DFT results

When the gas-phase reaction B(OtBu)3 + HF → BF(OtBu)2 + tBuOH is calculated with ωB97M-V//PBE0-D3(BJ) (remark: not checked against measurements), the heat of reaction at 298 K (ΔH, negative if exothermic) is -18.2 kJ mol⁻¹, the ΔG (298 K, 1 bar) is -35 kJ mol⁻¹, the ΔG (500 K, 1 bar) is -48 kJ mol⁻¹ and the ΔG (700 K, 1 bar) is -61 kJ mol⁻¹.